r2SCAN meta-GGA run on W2N in P-31m, +2% biaxial strain in the (0001) plane, other dimensions held (remark: doubtful) finished: density of states within about 0.2 eV of the Fermi level = 0.480 states/eV per atom